First-principles data

r2SCAN+rVV10 run on BaSn2S3 (space group P21/m) finished: bulk modulus = 35 GPa
r2SCAN meta-GGA run on K4Hf5O12 (space group P-3m1) finished: bulk modulus = 147 GPa
r2SCAN meta-GGA run on Ba2Ir2In3Sn (space group Cm) finished: bulk modulus = 55 GPa
r2SCAN meta-GGA run on ScGaO3 (space group C2/c) finished: bulk modulus = 167 GPa
r2SCAN meta-GGA run on Sr2Cu2O5 (space group Pbam) finished: bulk modulus = 125 GPa
r2SCAN+rVV10 run on C11H10F2O2 (space group P-1) finished: bulk modulus = 12 GPa
r2SCAN meta-GGA run on Ca5Au4Ga (space group P4/mmm) finished: bulk modulus = 53 GPa
r2SCAN+U+rVV10 run on C4H20MnN2O10S2 (space group P-1) finished: bulk modulus = 29 GPa
r2SCAN meta-GGA run on Li3SbS3 (space group Pna21) finished: bulk modulus = 29 GPa
r2SCAN meta-GGA run on ordered W0.25Mo0.75 (space group Cmcm) finished: bulk modulus = 285 GPa
r2SCAN meta-GGA run on BaSnO3 (space group P21/c) finished: bulk modulus = 106 GPa [lab value: BaSnO3 (cubic, Pm-3m): bulk modulus = 146 GPa (ceramic)]
r2SCAN meta-GGA run on Mg2CoRhAs2 (space group Ibam) finished: bulk modulus = 101 GPa
r2SCAN+U run on Ba2LaFeO6 (space group Fm-3m) finished: bulk modulus = 131 GPa
r2SCAN+rVV10 run on C2H2CuN3 (space group P-1) finished: bulk modulus = 39 GPa
r2SCAN meta-GGA run on SrPd3Si2 (space group Imma) finished: bulk modulus = 122 GPa
r2SCAN+rVV10 run on Hg3BeTe4 (space group P-43m) finished: bulk modulus = 47 GPa